First-principles data

Task: estimate the PET-OMat-S (machine-learned potential) result for AlPtRuTi (P4mm, no. 99).
Answer: lowest optical phonon at the zone centre (negative if imaginary) 122.0 cm⁻¹

Task: estimate the HSE06+D3(BJ) result for a sheet of Hf3Zr2S2Se8 (Cm) (2 layers).
Answer: computed smallest direct gap 1.324 eV and hole mass (harmonic mean over directions) 0.208 m_e

Task: estimate the MACE-MPA-0 (machine-learned potential) result for Al5Ni2RuTi2 (P4/mmm, no. 123).
Answer: bulk modulus 146 GPa

Q: What does DFT-PBEsol give for Pd4CuAl3 (P4/mmm)?
A: The formation energy is -0.76 eV per atom.

Task: estimate the BEEF-vdW result for an Ir atom occupying a Pb lattice site in pyrite-type PbO2 (on 1 of 8 sublattice sites) (remark: doubtful: it includes the strain energy of another functional's geometry).
Answer: substitution energy 0.35 eV

Task: estimate the DFT-PBEsol result for the neutral C interstitial in Ga7ZnCa2 (P-4m2, no. 115) (30 atoms per supercell, pure elements as reference).
Answer: formation energy 2.74 eV

Q: What does mBEEF give for Te substituting for As in CoAsS (Pca21) (1 in 8)?
A: The net spin moment of the cell is 1 μB and the largest spin moment on one atom is 0.278 μB.

Q: What does DFT-r2SCAN give for a neutral Se vacancy in SrScAgSSe2 (Cmcm) (36-atom cell, from the pure elements)?
A: The formation energy is 2.78 eV.

Q: What does DFT (LDA) give for a (110)-oriented surface of SnAgSb (F-43m, no. 216) (film thickness 11.9 Å)?
A: The work function is 4.57 eV.

Task: estimate the DFT-r2SCAN result for a (001)-oriented surface of Pd2Mg4Ca (P42/mnm, no. 136) (film thickness 6.6 Å).
Answer: surface energy 0.96 J/m²

Q: What does PET-MAD-S 1.6 (machine-learned potential) give for Mg5SSe4 (I-4)?
A: The elastic constant C44 is 26.54 GPa, the highest zone-centre vibration of the computed cell is 327.4 cm⁻¹, the Poisson's ratio (Hill average) is 0.336, the longitudinal speed of sound in a polycrystal is 4.904 km/s, the transverse speed of sound in a polycrystal is 2.436 km/s and the elastic Debye temperature is 276.2 K.

Task: estimate the DFT-r2SCAN result for a (100)-oriented surface of YSrSe2F (P4/nmm, no. 129) (film thickness 10.1 Å).
Answer: work function 4.44 eV